Compound; Space group; Functional; Remark; ΔHf [eV/atom]; lab value
NdBi2O4Cl; P4/mmm; PBEsol; -; -2.07; -
FrKLaAgCl6; F-43m; PET-MAD-S 1.6 (machine-learned potential); -; -2.12; -
La3ZrIr2Rh2; P4mm; SCAN; doubtful: it includes the strain energy of another functional's geometry; -0.72; -
SnGe3C; Imm2; r2SCAN; -; 0.41; -
Ta4N5; I4/m; r2SCAN; -; -1.28; -
NpCuSe2; P2_1/c; PET-OMat-S (machine-learned potential); -; -0.79; -
Mg3Cu4Al; I4/mmm; r2SCAN+SOC; doubtful: it includes the strain energy of another functional's geometry; -0.13; -
C28F14O6; P2_1/c; rVV10; -; -0.75; -
C6H8FNTe2; P4_1; r2SCAN+D3(BJ); -; -0.03; -
mercury(II) selenide; P6_3/mmc; LDA; -; -0.11; HgSe (α, F-43m): formation enthalpy = -58 kJ/mol (298 K, average of high-temperature measurements, third law vapour pressure)
PtAgCu2; Pmm2; HSE06; doubtful: it includes the strain energy of another functional's geometry; -0.04; -
VMnCoNi; Pmmm; PBEsol; doubtful; -0.19; -
BaAu3Ni2; P6/mmm; r2SCAN; -; -0.26; -
Mo3Rh4Co; Cmm2; HSE06; doubtful: it includes the strain energy of another functional's geometry; 0.07; -
Lu2NBi; P4/nmm; r2SCAN; -; -1.45; -
CoNiCu; P3m1; r2SCAN; doubtful: it includes the strain energy of another functional's geometry; 0.06; -
SrLa2Zn3Ag3; P-62m; r2SCAN; -; -0.31; -
Cr7Pt; I4/mmm; PBEsol; doubtful; 0.06; -
Zn4CdS4Te; I4/m; HSE06; doubtful: it includes the strain energy of another functional's geometry; -0.49; -
C18H10Br2O2S2; P21/c; r2SCAN+D3(BJ); -; -0.13; -
Sn2Pt3SSe9; Cm; PET-OMat-S (machine-learned potential); doubtful: it includes the strain energy of another functional's geometry; -0.38; -
Ni5In2Sn; I4/mmm; r2SCAN; -; -0.03; -
CoCuAl; I4mm; HSE06; doubtful: it includes the strain energy of another functional's geometry; -0.03; -
Mn2FePtCo2; P4mm; PBEsol; -; -0.03; -